DFT results

crystal & symmetry & case & theory & remark & result \\
\hline
α-Al2O3 & R-3c & Rh on Al's site, charge -1, spin 1/2, about C1 symmetry, nucleus: O with 3 Al at 1.78 to 1.93 Å and 1 Rh at 2.21 Å, 2.21 Å from the atom with the most spin & DD-PBE0 on HSE06 geometries & - & isotropic ¹⁷O hyperfine coupling a -80.2 MHz; axial ¹⁷O hyperfine coupling b (A∥ = a + 2b) -15.8 MHz; quadrupole coupling eQVzz/h of ¹⁷O 2.42 MHz; net spin on the atom (in its Voronoi cell) 0.092 electrons \\
monoclinic hafnium oxide & - & $\mathrm{Ca_{Hf}}$-$\mathrm{W_{Hf}}$ pair, charge -1, spin 1/2, about C1 symmetry, nucleus: O with 1 W at 1.91 Å, 1 Hf at 2.03 Å and 1 Ca at 2.22 Å, 1.91 Å from the atom with the most spin & PBEsol on HSE06 geometries & - & isotropic ¹⁷O hyperfine coupling a 2.22 MHz; axial ¹⁷O hyperfine coupling b (A∥ = a + 2b) -4.02 MHz; net spin on the atom (in its Voronoi cell) 0.029 electrons \\
monoclinic zirconia & - & $\mathrm{Ir_{Zr}}$ center, charge -2, spin 1/2, about C1 symmetry, nucleus: O with 1 Ir at 1.93 Å and 2 Zr at 2.03 to 2.14 Å, 1.93 Å from the atom with the most spin & HSE06 & this charge is never the stable one & isotropic ¹⁷O hyperfine coupling a -3.80 MHz; axial ¹⁷O hyperfine coupling b (A∥ = a + 2b) -15.5 MHz; quadrupole coupling eQVzz/h of ¹⁷O -3.35 MHz; field-gradient asymmetry η 0.50; net spin on the atom (in its Voronoi cell) 0.095 electrons; net s spin on the atom (in its PAW sphere) 0.001 electrons \\